Computed values

According to DFT (PBEsol), the (100) MnBaPF surface [P4/nmm, no. 129] (7.9 Å film) has a net spin moment of 0.46 μ_B/atom.
According to PBEsol+SOC, PrKO2 [R-3m, no. 166] has a net spin moment of 0.49 μ_B/atom.
At the optB86b-vdW level, MnCoO4 [C2/m] (remark: doubtful) shows a net spin moment of 0.33 μ_B/atom.
According to DFT (r2SCAN), the (110) CoRhMnSi surface [F-43m, no. 216] (6.1 Å film) has a net spin moment of 1.30 μ_B/atom.